First-principles data

Calculations on the etch step (*O)(*Si)(*SiH)SiF + HF(g) + H2O(g) → (*O)(*Si)SiF2 + *SiH2 + H2O(g) (HF breaking the Si-Si dimer bond, with H2O as the proton's relay; O inserted in one of its back bonds) on Si(100)-(2×1) passivated with one H per dimer atom (two per dimer) (A = 1.18 nm² per surface cell) with rev-vdW-DF2//r²SCAN+rVV10 (remark: not checked against measurements) yield a coadsorption energy of the two molecules before reaction (negative = bound) of -0.83 eV, a reaction energy ΔE = E(separated products) − E(separated reactants) of -1.74 eV, a final-state energy before desorption, relative to the separated reactants of -1.93 eV and a ΔE_des of the gaseous product of 0.20 eV.